{"formula": "cubic Pt7Cu", "sg": "Fm-3m", "case": "Ti replacing Pt (next to 2 Cu and 10 Pt), sublattice concentration 1/28", "xc": "optB88-vdW", "remark": "doubtful: it includes the strain energy of another functional's geometry", "substitution energy [eV]": -3.39}
{"formula": "α-tin", "sg": "Fd-3m", "case": "substitutional Ru atom, sublattice concentration 1/32", "xc": "SevenNet-l3i5 (machine-learned potential)", "substitution energy [eV]": 1.59}
{"formula": "tetragonal MgGa2SiN4", "sg": "I-42m", "case": "In replacing Ga, sublattice concentration 1/10", "xc": "PBEsol", "substitution energy [eV]": 1.41}
{"formula": "cubic CaMgScIn", "sg": "F-43m", "case": "Cd replacing Mg, sublattice concentration 1/8", "xc": "r2SCAN", "substitution energy [eV]": -0.55}
{"formula": "CoSi4", "sg": "P3121", "case": "Ir substituting for Co, 1 in 6", "xc": "N12", "substitution energy [eV]": -0.04}
{"formula": "orthorhombic Sr3AsSb", "sg": "Pmmn", "case": "Te replacing As, sublattice concentration 1/6", "xc": "r2SCAN", "substitution energy [eV]": -0.13}
{"formula": "chalcopyrite CuBSe2", "sg": "I-42d", "case": "Zr substituting for Cu, 1 in 8", "xc": "PBEsol", "substitution energy [eV]": 2.08}
{"formula": "triclinic Tl3TiOF5", "sg": "P1", "case": "Zr replacing Ti, sublattice concentration 1/4", "xc": "r2SCAN+rVV10", "remark": "doubtful: it includes the strain energy of another functional's geometry", "substitution energy [eV]": -0.81}
{"formula": "SnGe6", "sg": "P-1", "case": "Si substituting for Sn, 1 in 4", "xc": "SevenNet-l3i5 (machine-learned potential)", "substitution energy [eV]": -0.01}
{"formula": "orthorhombic Zn6SeTe5", "sg": "Pmm2", "case": "Li replacing Zn (site 1 of 4), sublattice concentration 1/12", "xc": "vdW-DF-cx", "remark": "doubtful: it includes the strain energy of another functional's geometry", "substitution energy [eV]": -0.36}
{"formula": "1T-platinum diselenide", "case": "Rh replacing Pt, sublattice concentration 1/9", "xc": "rev-vdW-DF2", "substitution energy [eV]": -0.30}
{"formula": "orthorhombic TaIrSi", "sg": "Pnma", "case": "Ti replacing Ta, sublattice concentration 1/8", "xc": "r2SCAN+SOC", "remark": "doubtful: it includes the strain energy of another functional's geometry", "substitution energy [eV]": -0.64}
{"formula": "tetragonal BaPtSn3", "sg": "I4mm", "case": "Ga replacing Sn (8-fold site), sublattice concentration 1/15", "xc": "r2SCAN+SOC", "remark": "doubtful: it includes the strain energy of another functional's geometry", "substitution energy [eV]": 0.08}
{"formula": "ilmenite-type nickel(II) titanate", "case": "N replacing O, sublattice concentration 1/24", "xc": "r2SCAN", "remark": "not the ground state", "substitution energy [eV]": 4.46}
{"formula": "trigonal Pt2In3", "sg": "P-3m1", "case": "Ir replacing In (6-fold site), sublattice concentration 1/18", "xc": "LDA", "remark": "doubtful: it includes the strain energy of another functional's geometry", "substitution energy [eV]": 2.40}
{"formula": "Hf2TaS5Te", "sg": "P3m1", "case": "Cl substituting for S (site 4 of 5), 1 in 20", "xc": "PET-MAD-S 1.6 (machine-learned potential)", "remark": "doubtful: it includes the strain energy of another functional's geometry", "substitution energy [eV]": -0.19}